With BEEF-vdW, we obtain for a neutral vacancy on the rhodium sublattice (site 3 of 3) in tetragonal Y<sub>4</sub>Rh<sub>3</sub>Pt in P4/mmm (vs. pure elements, 32 atoms/cell) (remark: doubtful: it includes the strain energy of another functional's geometry) a defect formation energy of 1.77 eV. With mBJ, we obtain for arsenic at the selenium position in tetragonal MgBeSe<sub>2</sub> in I-42d (1 of 16 replaced) a net spin magnetisation per cell of 1 μB and a largest atomic spin magnetic moment of 0.365 μB. With GGA-PBEsol, we obtain for the neutral lanthanum self-interstitial in tetragonal La<sub>2</sub>RhNi<sub>3</sub>Si<sub>4</sub> in P-4m2 (simulation box of 30 atoms) a DOS within ~0.4 eV of E<sub>F</sub> of 0.487 states/eV per atom. With r2SCAN meta-GGA, we obtain for a neutral vacancy on the yttrium sublattice in monoclinic Y<sub>2</sub>Hf<sub>2</sub>N<sub>3</sub> in C2/m (simulation box of 35 atoms) an average nearest-neighbor outward relaxation at the defect site of 0.134 Å and a maximum host-atom displacement of 0.196 Å. With HSE06 hybrid DFT, we obtain for a neutral hydrogen interstitial in tetragonal Sr<sub>2</sub>Zn<sub>3</sub>Ga<sub>5</sub> in P-4m2 (vs. pure elements, 30 atoms/cell) (remark: doubtful: it includes the strain energy of another functional's geometry) a defect formation energy of 0.01 eV. Calculations on triclinic HfTa<sub>2</sub>Pt<sub>2</sub>S<sub>10</sub> in P-1 with BEEF-vdW yield a DOS within ~0.4 eV of E<sub>F</sub> of 0.296 states/eV per atom. With r2SCAN meta-GGA, we obtain for a TlSe-type In<sub>0.5</sub>Ga<sub>0.5</sub>Se(100) slab in I4/mcm (8.1-Å-thick slab) a work function of 5.13 eV. Calculations on rhombohedral GeBi<sub>2</sub>Se<sub>4</sub> in R-3m with rVV10 yield a cell volume per atom of 28.1 A^3/atom. With HSE06 hybrid DFT, we obtain for a trigonal Fe<sub>2</sub>Co(11-20) slab in P-3m1 (7.9-Å-thick slab) a DOS within ~0.2 eV of E<sub>F</sub> of 0.278 states/eV per atom, a spin polarization P close to the Fermi level of -18.52 % and a largest atomic spin magnetic moment of 3.266 μB. Calculations on monoclinic Ti<sub>4</sub>MnCo in P2/m with HSE06 hybrid DFT yield a DOS within ~0.4 eV of E<sub>F</sub> of 0.697 states/eV per atom. With HISS, we obtain for cubic AlVO<sub>4</sub> in F-43m a calculated maximum bandgap in the neighbourhood of the Fermi energy of 5.661 eV and a calculated HOMO-LUMO gap of 5.661 eV. With r2SCAN meta-GGA, we obtain for an orthorhombic ordered Cs<sub>0.75</sub>Na<sub>0.25</sub>Te(010) slab in Immm (9.7-Å-thick slab) a specific surface energy of 0.33 J m-2. Calculations on As substituting for In (site 1 of 2) in bixbyite In2O3 in Ia-3 (1 in 16) with TM (remark: doubtful: it includes the strain energy of another functional's geometry) yield a substitution energy E<sub>sub</sub> of 2.27 eV. With GGA-PBEsol, we obtain for a rhombohedral CuAlF<sub>6</sub>(11-20) slab in R-3 (7.3-Å-thick slab) a work function of 9.61 eV. Calculations on HfSeTe in Pm with HSE06+D3(BJ) (remark: doubtful) yield a calculated band-gap energy of 0.31 eV. With r2SCAN+D3(BJ), we obtain for a sheet of monoclinic Zr<sub>2</sub>VTe<sub>6</sub> in C2/m (number of layers: 1) a DOS within ~0.2 eV of E<sub>F</sub> of 0.345 states/eV per atom, a spin polarization P close to the Fermi level of 53.90 % and a largest atomic spin magnetic moment of 1.920 μB.